r²SCAN predicts that interstitial Na in wurtzite GaN (P63mc) (charge +1) has a Na-N bond length (3 nearest N atoms) of 2.13 Å, a Na–N stretching force constant for the 3 nearest N neighbors of 5.8 eV/Å², a Na-Ga bond length (3 nearest Ga atoms) of 2.28 Å, a Na–Ga stretching force constant for the 3 nearest Ga neighbors of 7.5 eV/Å², a 4th to 6th shortest Na–N interatomic distance of 2.40 Å and a Na–N stretching force constant for the 4th to 6th nearest N atoms of 1.1 eV/Å².